Calculated properties

HSE06 run on ordered Cd0.25Hg0.75Te (P-43m, no. 215) (remark: doubtful: it includes the strain energy of another functional's geometry) finished: mixing energy relative to CdTe and HgTe in the F-43m structure = 6.131 meV per atom
HSE06 run on CdHgTe2 (P-4m2) (remark: doubtful: it includes the strain energy of another functional's geometry) finished: mixing energy relative to CdTe and HgTe in the F-43m structure = 5.002 meV per atom